{"formula": "olivine nickel(III) phosphate", "case": "at 600 K", "xc": "r2SCAN+U", "median phonon mean free path for heat conduction [nm]": 14, "median group velocity of heat-carrying phonons [km/s]": 3.5, "τ_median of heat-conducting phonons [ps]": 3.8}
{"formula": "L10 IrMn", "sg": "P4/mmm", "xc": "r²SCAN", "root-mean-square displacement of manganese along the c axis at 298 K [Å]": 0.056, "Mn RMS displacement ⊥ c at 298 K [Å]": 0.060, "root-mean-square displacement of iridium along the c axis at 298 K [Å]": 0.058, "Ir RMS displacement ⊥ c at 298 K [Å]": 0.051}
{"formula": "Ga4NiMgO8", "sg": "R3m", "xc": "r2SCAN+U and HSE06", "highest polar longitudinal optical phonon frequency [cm⁻¹]": 720}
{"formula": "CrInZnS4", "sg": "Imma", "case": "at 300 K", "xc": "r²SCAN", "intragrain lattice thermal conductivity along a for a grain size of 100 nm [W m⁻¹ K⁻¹]": 4.2, "b-axis lattice thermal conductivity of a single 100 nm grain [W m⁻¹ K⁻¹]": 3.4, "κ_L along c in a single 100 nm grain [W m⁻¹ K⁻¹]": 3.1}
{"formula": "lithium erbium tetraphosphate", "sg": "C2/c", "case": "at 300 K", "xc": "r²SCAN", "median phonon mean free path for heat conduction [nm]": 23, "median group velocity of heat-carrying phonons [km/s]": 3.0, "τ_median of heat-conducting phonons [ps]": 7.1}
{"formula": "K2ZrSi3O9", "sg": "P63/m", "xc": "r²SCAN", "E above hull [meV atom⁻¹]": 0.0, "atomization energy per atom [eV atom⁻¹]": 6.19, "crystallographic density D_x [g/cc]": 3.10, "experiment": "density = 3.16 g/cm³ (wadeite, calculated from X-ray cell)"}
{"formula": "Au2Ba", "sg": "P6/mmm", "xc": "PBEsol + SOC", "T_c assuming an effective Coulomb repulsion μ* of 0.10 [K]": 0.00, "T_c assuming an effective Coulomb repulsion μ* of 0.16 [K]": 0.00}
{"formula": "Cu4La4O4SeS3", "sg": "P4mm", "xc": "r²SCAN", "total (electronic + ionic) dielectric constant": 20.6}
{"formula": "manganese hexafluorotitanate", "sg": "Fm-3m", "xc": "r2SCAN+U", "average volume per atom [Å3/atom]": 15.7}
{"formula": "Al2GaN3", "sg": "Cc", "case": "p-type transport", "xc": "HSE06 + SOC", "maximum S²σ/τ at room temperature [×10¹⁰ W/(m K² s)]": 36, "maximum S²σ/τ at 600 K [×10¹⁰ W/(m K² s)]": 79, "maximum S²σ/τ at 900 K [×10¹⁰ W/(m K² s)]": 110}
{"formula": "LiNbO3-type ZnPbO3", "sg": "R3c", "xc": "HSE06 + SOC", "thermoelectric power of the undoped crystal at 900 K [μV K⁻¹]": -568}
{"formula": "CaTiN2", "sg": "P4/nmm", "xc": "r²SCAN", "frequency of the strongest IR mode [cm⁻¹]": 478, "integrated molar absorption coefficient of the strongest IR band [km/mol]": 4755, "combined IR intensity of all vibrational modes [km/mol]": 7666, "highest polar longitudinal optical phonon frequency [cm⁻¹]": 877}
{"formula": "VTaO4", "sg": "C2/m", "case": "at 300 K", "xc": "r2SCAN+U", "frequency below which phonons contribute 50% of κ_L in 100 nm grains [cm⁻¹]": 94, "frequency below which phonons contribute 90% of κ_L in 100 nm grains [cm⁻¹]": 302}
{"formula": "Cr2CaBa2O6", "sg": "I4/mmm", "case": "at 300 K", "xc": "r2SCAN+U", "κ-weighted median phonon group velocity for transport along the least conductive direction [km/s]": 2.5, "median heat-carrier lifetime in the least thermally conductive direction [ps]": 17}
{"formula": "ZnN2H4Te", "sg": "P21", "xc": "r2SCAN and r2SCAN+rVV10", "RI for light linearly polarised in the direction θ = 1° (from z), φ = 0° (from x)": 1.919, "refractive index for polarisation parallel to the b-axis": 2.192, "RI for light linearly polarised in the direction θ = 89° (from z), φ = 180° (from x)": 2.278}
{"formula": "SnCdAg2Te2Se2", "sg": "Fmm2", "xc": "r2SCAN+rVV10", "average phonon wavenumber [cm⁻¹]": 109, "θ_D (from mean phonon frequency) [K]": 210, "largest phonon band gap [cm⁻¹]": 12, "zero-point energy [meV atom⁻¹]": 20.3, "specific heat c_v at 298 K [J g⁻¹ K⁻¹]": 0.225}